formula	space group	system	theory	density of states N(E) averaged over approximately EF ± 0.4 eV [states/eV per atom]
TaW3Mo4Ru4Pt4	Immm	-4.5% biaxial strain in the (001) plane	r2SCAN+SOC	0.650